MgS$_{0.875}$Se$_{0.125}$/ZnS$_{0.375}$Se$_{0.625}$ heterostructure (substrate: ZnS$_{0.125}$Se$_{0.875}$(001)) | HSE06 with spin–orbit coupling | electron barrier from the first layer into the second: -0.460 eV | hole barrier from the first layer into the second: -1.23 eV | calculated first layer's gap: 4.24 eV | calculated second layer's gap: 2.55 eV
cubic YH$_{2}$(111) on top of trigonal SnS$_{2}$(0001) | r²SCAN+rVV10 (remark: this method failed a lab check: work of separation) | work of separation: 2.43 J/m²
Mo$_{2}$C(101) (ζ-Fe2N type) with a Na(110) overlayer | r²SCAN+rVV10 | work of separation: 1.43 J/m² | work of adhesion (at most twice the metal's surface energy): 0.526 J/m² | contact angle: 0 degrees | spacing: 1.90 Å
monoclinic La$_{2}$Si$_{2}$O$_{7}$(001) on top of zircon GdVO$_{4}$(110) | r²SCAN+rVV10 | work of separation: 1.22 J/m² | shortest distance across: 2.02 Å | interface dipole: 0.369 eV
I-4 Hg2GeSe4(001) on F-43m GaAs(100) | r²SCAN+rVV10 | work of separation: 1.03 J/m² | shortest distance across: 2.50 Å | interface dipole: -0.614 eV
tetragonal Hf$_{5}$Te$_{4}$(110) on top of orthorhombic AlGaN$_{2}$(100) [wurtzite (11-20)] | r²SCAN+rVV10 (remark: this method failed a lab check: work of separation) | work of separation: 1.43 J/m²
rhombohedral NaNO$_{3}$(0001) on top of trigonal Tm$_{2}$O$_{2}$S(0001) | r²SCAN+rVV10 | work of separation: 0.368 J/m² | shortest distance across: 2.43 Å | interface dipole: -0.202 eV
hexagonal Mg(0001)/cubic Na$_{2}$Se(110) interface, coincidence cell 3 | r²SCAN+rVV10 with HSE06 band edges (remark: this method failed a lab check: a barrier's change between two metals on one substrate) | electron barrier: 0.432 eV | hole barrier: 2.52 eV
face-centered cubic Au(111) on top of orthorhombic Si$_{2}$CN$_{4}$(100) | r²SCAN+rVV10 (remark: this method failed a lab check: work of separation) | work of separation: 0.849 J/m²
Pmmn Ag3Sn(001) on I-42d AgAlTe2(110) | r²SCAN+rVV10 | shortest distance across: 2.64 Å | interface dipole: -0.225 eV
(201)-oriented YNi$_{4}$Si surface [Cmmm, no. 65], spin-unpolarized | DFT-r2SCAN | surface energy: 2.05 J/m2
hexagonal Zn(0001)/trigonal Si$_{3}$N$_{4}$(10$\bar{1}$0) interface | r²SCAN+rVV10 with HSE06 band edges (remark: this method failed a lab check: a barrier's change between two metals on one substrate) | electron barrier: 3.90 eV | hole barrier: 2.24 eV
tetragonal TaAs(101) on top of orthorhombic SiSe$_{2}$(010) | r²SCAN+rVV10 (remark: this method failed a lab check: work of separation) | work of separation: 0.496 J/m²
Cmc21 ZrGeTe4(010) on F-43m CdTe(110) | r²SCAN+rVV10 with HSE06 band edges | valence offset (film less substrate): 0.776 eV | conduction offset (film less substrate): 0.123 eV
cubic VN(100)/cubic Mg$_{2}$Ge(110) interface | r²SCAN+rVV10 with HSE06 band edges (remark: this method failed a lab check: a barrier's change between two metals on one substrate) | electron barrier: 0.218 eV | hole barrier: 0.203 eV
cubic SrTl(100)/tetragonal BaWO$_{4}$(001) interface | r²SCAN+rVV10 with HSE06 band edges (remark: this method failed a lab check: a barrier's change between two metals on one substrate) | electron barrier: 1.73 eV | hole barrier: 4.49 eV